rev-vdW-DF2 gives Mo((CH3)3CN)2(CH3NCH2)(N(CH3)2) adsorbed on Mo/Si-terminated tetragonal MoSi2(110) a longest C-N bond length within the adsorbate of 1.50 Å, a C-C bond length within the adsorbate of 1.54 Å and a C-H bond length within the adsorbate of 1.17 Å.